{"compound": "K5TeO6", "space_group": "C2/m", "method": "r²SCAN", "DOS(E_F) [per eV per atom]": 0.74}
{"compound": "Mg6Pd7Al16", "space_group": "Fm-3m", "method": "r²SCAN", "DOS(E_F) [per eV per atom]": 0.31}
{"compound": "Y2Fe3Al9", "space_group": "Cmcm", "method": "r²SCAN", "DOS(E_F) [per eV per atom]": 0.48}
{"compound": "La2PdAl6Si4", "space_group": "R-3m", "method": "r²SCAN", "DOS(E_F) [per eV per atom]": 0.25}